Calculated properties

Within r²SCAN, Cu on Ga's site at the threading edge (a-type) dislocation in hexagonal GaN (P63mc) (Burgers vector 1/3⟨11-20⟩, line along [0001], glide plane (1-100), core structure: 5/7 ring, one defect per 10.4 Å of line) (remark: this method missed its lab check in Si) is found to have a defect–dislocation binding energy (>0 attractive), Fermi level 51% up the band gap, core charge 0, bulk charge -1 of 2.50 eV and a binding energy to the dislocation in charge state 0 (positive = attractive) of 2.79 eV.
Within ωB97M-V//ωB97X-D3(BJ), the gas-phase dissociative ionization e⁻ + Ti(tBu)(OMe)3 → Ti(OMe)3 + tBu⁺ + 2 e⁻ (remark: not checked against measurements) is found to have a thermodynamic energy threshold E_thr at 0 K of 8.58 eV.
Within rev-vdW-DF2, the band of the O-H stretch of OH bonded to Si (one mode per cell) at the reacting site before the step O-SiMe3* + BCl3 → O-BCl2* + SiMe3Cl (earlier: SiMe3(NMe2) binds at O-H and loses NMe2 as HNMe2) on low-cristobalite SiO2(101) (single-silanol coverage: 4.9 nm⁻²) (1.6 nm² cell) (remark: not checked against measurements) is found to have an IR band intensity per simulation cell (electric field along the surface normal) of 28 km/mol.
Within rev-vdW-DF2, the band of the symmetric stretch of H bonded to B and Ge (one mode per cell) at the reacting site after the step B2H6(g) → BH3* + BH3(g) (at two bonded surface atoms (bare Ge and bare Ge)) on Ge(110) slab with H atoms on the remaining surface sites (1.4 nm² cell) (remark: not checked against measurements; the product may have lower forms) is found to have an IR band intensity per simulation cell (electric field along the surface normal) of 6.7 km/mol.
I trapped at a vacancy in cubic Ni (Fm-3m) (ferromagnetic, I next to 12 Ni) was studied in RPBE (remark: not checked against measurements; the lowest interstitial has a host atom off its site, which may take a high barrier to reach; in the undisturbed crystal it would dissolve less, bind to vacancies more strongly and perhaps move faster; the small cell strains the interstitial, raising its energy), where its Eb of interstitial I to the vacancy (no ZPE, Eb > 0 for attraction) equals 5.42 eV and its Eb of interstitial I to the vacancy (with ZPE, Eb > 0 for attraction) equals 5.42 eV.
Within PBEsol + Kubo-Greenwood, amorphous-phase Ta45Ti30N25 (melt-quenched, atoms at rest) (remark: the same calculation in r2SCAN missed its lab check on glasses; a learned potential made the glass) is found to have a ρ(T → 0) of 180 μΩ cm.
Within r²SCAN, a Ga atom (bonded to 4 O; 2.61 Å from the defect) at interstitial H (charge -1; as a hydroxyl; nearest metals Zn at 2.3 Å, Zn at 2.4 Å, Ga at 2.5 Å, Ga at 2.6 Å and Zn at 2.7 Å) in amorphous mixed oxide of indium, gallium and zinc in the atomic proportions 2:3:1 (remark: such values missed their lab check; a learned potential made the glass; metals trap two of the electrons, and in HSE06 such forms are almost never as stable as charge +1; the sign means little, as η is near 1) is found to have a ⁷¹Ga quadrupole coupling constant (C_Q) of 5.8 MHz and a quadrupolar asymmetry of 0.93.
Within RPBE//r²SCAN+rVV10, the reaction N-H* + Ti(OiPr)4 → N-Ti(OiPr)3* + iPrOH (first ligand exchange) on NH2/H-terminated AlN(10-10) (one NH2 per surface Al, one H per surface N) (0.93 nm² cell) (remark: r2SCAN+rVV10 missed its lab check on barriers) is found to have a largest energy rise from any state to any later state along the reaction coordinate, including product desorption of 2.63 eV.
Interstitial Al in α-Al2O3 (net spin 1 μB at charge 0 and 0 μB at charge -1, in a metastable form at charge -1) was studied in DD-r²SCAN (remark: the carrier changes its orbital on the way; such barriers missed their lab check, and real ones can be far lower), where its Eb,n (classical, CC diagram, q = 0 before capture) equals 0.02 eV and its Eb (Marcus), electron capture, q = 0 equals 0.01 eV.
a single H trapped at an O vacancy in amorphous In–Sb–O with an In:Sb cation ratio of 5:1 (Fermi level at the conduction band minimum, against ½O2 and ½H2) was studied in HSE06 (relaxed in HSE06) (remark: a learned potential made the glass; not checked against measurements), where its site-to-site standard deviation of the formation energy in charge state +1 equals 0.34 eV.
Within LAK on r²SCAN geometries, an O atom (bonded to 1 In and 2 Ga; to 2 In and 2 Ga without the defect; 2.50 Å from the defect) at an O vacancy holding one H (charge -1; as H on metal; the missing O was bonded to 1 In and 3 Zn; nearest metals In at 1.6 Å, Zn at 2.0 Å, Zn at 2.0 Å, Zn at 2.2 Å and Zn at 3.1 Å) in amorphous mixed oxide of indium, gallium and zinc in the atomic proportions 2:1:3 (remark: such values missed their lab check; a learned potential made the glass; it may ionize in a larger cell; metals trap two of the electrons, and in HSE06 such forms are almost never as stable as charge +1; the sign means little, as η is near 1) is found to have a C_Q (e²qQ/h) of ¹⁷O of -4.05 MHz.
Within G0W0@ωB97X-D3(BJ)//ωB97X-D3(BJ), gaseous VCl3(OEt) (name: trichloro(ethoxo)vanadium) (remark: not checked against measurements) is found to have an EB of occupied level 19 (numbered from the HOMO, degenerate levels grouped) of 17.1 eV, an EB of occupied level 20 (numbered from the HOMO, degenerate levels grouped) of 17.1 eV, an EB of occupied level 21 (numbered from the HOMO, degenerate levels grouped) of 21.2 eV, an EB of occupied level 22 (numbered from the HOMO, degenerate levels grouped) of 24.8 eV, an EB of occupied level 23 (numbered from the HOMO, degenerate levels grouped) of 24.8 eV and an EB of occupied level 24 (numbered from the HOMO, degenerate levels grouped) of 31.4 eV.
adsorbed PH3 on clean GaSb(110) (coverage 0.63 per nm², intact) was studied in RPBE-D3//r²SCAN+rVV10 (remark: the same calculation in r2SCAN+rVV10 missed its lab check), where its adsorption energy E_ads (negative = exothermic) equals -0.59 eV.
Ca on Ga's site next to Cl on O's site in beta-Ga2O3 (C2/m) (charge +1, spin 1/2, on the O site with 3 Ga at a mean 1.91 Å and the Ga site with 6 O at a mean 2.00 Å, about C1 symmetry, nucleus: O with 3 Ga at 1.83 to 1.95 Å, 2.97 Å from the atom with the most spin) was studied in HSE06, where its a_iso(¹⁷O) equals -4.94 MHz, its anisotropic ¹⁷O hyperfine coupling constant b (A∥ = a + 2b) equals -4.80 MHz, its ¹⁷O nuclear quadrupole coupling e²Qq/h equals 4.68 MHz, its η_EFG equals 0.45, its Voronoi atomic spin population ρ equals 0.025 electrons and its s-orbital spin population in the atom's PAW sphere equals 0.001 electrons.
Pt_4 on W(110)-(2×1)-O (0.5 ML, threefold hollow sites) (lowest heaped or upright form) was studied in r²SCAN+rVV10, where its min. d(Pt–Pt), intracluster equals 2.47 angstrom, its distance to the nearest surface W atom equals 2.54 angstrom, its cluster charge by Bader (QTAIM) partitioning equals -1.62 e, its cluster net spin magnetic moment from Hirshfeld analysis equals 0.0 μB and its E_adh (vs. isolated cluster at its as-adsorbed geometry, positive if bound) equals 12.52 eV.
An O atom (neighbours Zn at 1.95 Å (which has 4 O), Zn at 2.04 Å (5 O), Zn at 2.05 Å (4 O), Zn at 2.11 Å (4 O); 1.92 Å from the defect) at an O vacancy (charge +2; the missing O was bonded to 4 Zn; nearest metals Zn at 1.9 Å, Zn at 2.0 Å, Zn at 2.1 Å, Zn at 2.5 Å and Zn at 2.9 Å) in non-crystalline In-Zn oxide of metal composition In:Zn = 1:5 (1 eV broadening, energy scale calibrated to ZnO's measured peak) was studied in LAK with a full core hole on r²SCAN geometries (remark: not checked against measurements; a learned potential made the glass), where its O K-edge XAS peak cross-section (1st of 2 peaks) equals 1.19 Mb and its maximum cross-section σ_max of O K-edge absorption peak 2 of 2 equals 0.41 Mb.